DFT results

crystal	system	functional	remark	decimal log of the ratio of uptake rates on Ru(0001) and on OH-terminated Si3N4 at 150 °C
clean Ru(0001) versus OH/NH-terminated β-Si3N4(0001) (6.0 and 6.0 nm⁻², respectively)	initial uptake of tricarbonyl(trimethylenemethane)ruthenium after the inhibitor acetylacetone (enol) (100 Pa; a full layer wherever it stays), precursor at 10 Pa	transition-state theory on optB88-vdW//r²SCAN+rVV10 (no better than guessing on published processes)	r2SCAN+rVV10 missed its lab check on sticking probabilities; first steps on ideal surfaces, not a film's selectivity; the slab has a lower form; this approach missed its lab check on selectivity; uptake on Ru(0001) is rough; uptake on hydroxylated Si3N4 may be too low	3.5